DFT results

Task: estimate the AM05 result for Ni2CuIn4 (R-3m).
Answer: average DOS within approximately ±0.2 eV of the Fermi level 0.532 states/eV per atom

Task: estimate the PBEsol result for LuV₂ (P6/mmm).
Answer: average DOS within approximately ±0.2 eV of the Fermi level 1.225 states/eV per atom, mean Fermi velocity ⟨v_F⟩ 2.332 10⁵ m/s, VRH shear modulus G 36.65 GPa, Hill Young's modulus E_H 99.32 GPa, elastic stiffness c11 180.1 GPa and elastic stiffness c12 87.51 GPa

Task: estimate the PBEsol result for Ca₂LaCuSe₄ (Cmmm).
Answer: computed lowest direct band-gap energy E_dir 1.252 eV

Q: What does LAK give for KBiSe2 (P4/mbm)?
A: The average DOS within approximately ±0.2 eV of the Fermi level is 0.515 states/eV per atom.

Q: What does PET-MAD-S 1.6 (machine-learned potential) give for HgBe₄SSe₄ (R3m)?
A: The mean atomic volume is 18.7 Å^3/atom.

Q: What does PBEsol give for Y₄PSe₂S (P2/m)?
A: The optical reflectance for 589 nm light is 23.95 %, the refractive index at a wavelength of 589 nm is 1.361, the imaginary part of the refractive index at 589 nm is 1.259, the refractive index at a wavelength of 193 nm is 2.055 and the imaginary part of the refractive index at 193 nm is 1.995.

Q: What does SOGGA give for In₂Al₄As₅Sb (P3m1)?
A: The mean atomic volume is 25.4 Å^3/atom.

Q: What does HSE06 give for antiperovskite Ti₃InN (uniaxial strain ε = -2.4% along [001])?
A: The mean atomic volume is 14.5 Å^3/atom.

Task: estimate the r2SCAN+rVV10 result for CSe₂ (P4₂/mnm) (starting from the P41212 structure).
Answer: mean atomic volume 29.9 Å^3/atom

Task: estimate the SevenNet-l3i5 (machine-learned potential) result for Hf₃VCo₄ (P4/mmm) (under biaxial strain of +2% in the (001) plane).
Answer: mean atomic volume 15.0 Å^3/atom

Q: What does PBEsol give for ordered Cd₀.₇₅Hg₀.₂₅S (Pmm2)?
A: The electron effective mass is 0.07 m_e.

Task: estimate the r²SCAN result for Ga4Al2AsSb5 (C2) (+0.5% biaxial strain in the (001) plane).
Answer: mean atomic volume 28.1 Å^3/atom

Task: estimate the LDA result for ordered Zn₀.₂₅Hg₀.₇₅S₀.₅Se₀.₅ (Fmm2).
Answer: computed band gap 0.00 eV

Task: estimate the r²SCAN result for Pt₃AuPd₂Cu₆ (I4mm) (under biaxial strain of -1.5% in the (100) plane) (remark: doubtful: the average over energy may be far from the value at the Fermi level itself, and can even change the other way).
Answer: average DOS within approximately ±0.4 eV of the Fermi level 0.694 states/eV per atom

Q: What does LAK give for LaIrGa₅ (P4/mmm)?
A: The computed band gap is 0.00 eV.

Task: estimate the r²SCAN result for Zr₅W₄ (I4/mmm).
Answer: mean atomic volume 19.5 Å^3/atom

Q: What does r²SCAN give for Pt₇Ag (Fm3̄m)?
A: The formation energy per atom is -0.02 eV per atom.

Task: estimate the HSE06 result for HfGaS₂ (R3̄m) (remark: doubtful: it includes the strain energy of another functional's geometry).
Answer: formation energy per atom -1.12 eV per atom

Q: What does SCAN give for KTcBr₆ (R3̄)?
A: The computed band gap is 0.00 eV.

Task: estimate the r²SCAN result for Al4Fe2IrRh (P4/mmm) (on the lattice of Ti4Fe2IrRh).
Answer: net magnetization 0.17 μB per atom

Q: What does r2SCAN+D3(BJ) give for F (I4/m) (external pressure of 4 GPa)?
A: The mean atomic volume is 11.7 Å^3/atom.

Q: What does WC give for Sc2Ni4AlSi3 (P-4m2) (+3.38% shear strain between [110] and [001])?
A: The average DOS within approximately ±0.2 eV of the Fermi level is 0.576 states/eV per atom.

Task: estimate the PBEsol+SOC result for CaPdSb (P6₃/mmc) (at the lattice parameters of SrPdSb).
Answer: average DOS within approximately ±0.2 eV of the Fermi level 0.819 states/eV per atom

Q: What does HSE06 give for ScAgSi₂ (P4/nmm)?
A: The mean atomic volume is 16.8 Å^3/atom.